| Compound | Symmetry | System | Theory | Remark | Result |
|---|---|---|---|---|---|
| MgCdZnTe3 | P3m1 | - | PBE | - | directionally averaged hole effective mass (harmonic mean) 0.228 m_0; modulus of rigidity (Hill average) 14.88 GPa; polycrystalline Young's modulus (Hill) 39.32 GPa; c11 58.90 GPa; c12 25.66 GPa |
| CuGaW2O8 | C2/c | -1% biaxial strain in the (100) plane | r2SCAN | - | directionally averaged hole effective mass (harmonic mean) 2.421 m_0; energy relative to the unstrained structure 2.071 meV atom⁻¹; average in-plane stress (tensile positive) -2.862 GPa |
| ordered Hf0.25Ti0.75O2 | C2/m | - | PBEsol | - | directionally averaged hole effective mass (harmonic mean) 2.999 m_0 |
| TiWO5 | I4mm | on the lattice of SnWO5 | PBE | doubtful | directionally averaged hole effective mass (harmonic mean) 1.590 m_0 |
| AgInAsI | R3m | -4.5% biaxial strain in the (11-20) plane, other dimensions held | LDA | doubtful: the gap is so narrow that the bands may be inverted | directionally averaged hole effective mass (harmonic mean) 0.075 m_0 |
| In2Ag4Cl5Br | P3m1 | +2% biaxial strain in the (10-10) plane, other dimensions held | PBE | - | directionally averaged hole effective mass (harmonic mean) 1.120 m_0; energy relative to the unstrained structure 2.526 meV atom⁻¹; average in-plane stress (tensile positive) 0.660 GPa |
| monoclinic zinc tungstate | - | +1% biaxial strain in the (001) plane | PBEsol | doubtful | directionally averaged hole effective mass (harmonic mean) 2.117 m_0 |
| MgHgZnS3 | P3m1 | - | PBEsol | - | directionally averaged hole effective mass (harmonic mean) 0.328 m_0 |
| calcium chloride (CaCl2) | - | 2D form, +3% uniaxial strain in its plane, at right angles to a shortest lattice vector, other dimensions held | PBEsol | doubtful | directionally averaged hole effective mass (harmonic mean) 3.230 m_0 |
| ordered Sn0.5Si0.5O2 | P2 | - | r2SCAN | - | directionally averaged hole effective mass (harmonic mean) 5.657 m_0 |
| Pb2HfTiO6 | I4mm | at 7.5 GPa | PBEsol | - | directionally averaged hole effective mass (harmonic mean) 0.457 m_0 |
| ordered Ti0.5Zr0.5C | P6_3mc | - | LDA | - | directionally averaged hole effective mass (harmonic mean) 0.572 m_0 |